AgBaPd [P-6m2, no. 187], Cd incorporated on the Ag sublattice, substituted fraction x = 1/12
functional: r2SCAN+D3(BJ)
substitution energy: -0.38 eV

Mg3Pd2RhY3 [P31m, no. 157]
functional: HSE06 hybrid DFT
density of states within about 0.4 eV of the Fermi level: 0.581 states/eV per atom

Cs2SiF2Br2Cl2 [Fmmm]
functional: HSE06+BSE
binding energy of the lowest direct exciton: 1.589 eV
energy of the lowest bright exciton: 4.117 eV
refractive index at 589 nm with excitons: 1.745

BeCl6GeK2 [R3, no. 146]
functional: optB86b-vdW
remark: doubtful: it includes the strain energy of another functional's geometry
formation energy: -1.64 eV per atom

CdCl6CsTl [P312, no. 149]
functional: HSE06 hybrid DFT
lattice constant a: 6.858 Å
lattice constant c: 7.797 Å

Ca2Ga2O5 [Ima2, no. 46], Zn incorporated on the Ga sublattice (6-fold site), substituted fraction x = 1/8
functional: AK13
remark: doubtful: the moment doesn't fit the electron count, so bands are partly filled on this k-mesh
net spin moment of the cell: 0.778 μB
largest spin moment on one atom: 0.119 μB

MoSeTe [Imm2, no. 44], ultrathin sheet, 1 layer thick
functional: rVV10
formation energy: -0.28 eV per atom

In3Zr [I4/mmm, no. 139], neutral In-site vacancy (site 1 of 2), supercell size: 36 atoms, chemical potential limit: In-rich
functional: r2SCAN meta-GGA
formation energy: 1.80 eV

ordered Mg0.75Hg0.25Se [P-43m, no. 215]
functional: HSE06 hybrid DFT
volume: 27.0 Å³ per atom

Ta8Ti(1 0 0) surface [I4/mmm, no. 139], 14.7 Å thick layer
functional: r2SCAN+SOC
density of states within about 0.2 eV of the Fermi level: 1.127 states/eV per atom

Al5Mo [C2/c, no. 15], Fe incorporated on the Al sublattice (next to 9 Al and 3 Mo), substituted fraction x = 1/30
functional: GGA-PBEsol
substitution energy: 0.27 eV

F6GaY [Fm-3m, no. 225], neutral F-site vacancy, 32 atoms per supercell
functional: r2SCAN meta-GGA
net spin moment of the cell: 1 μB
largest spin moment on one atom: 0.158 μB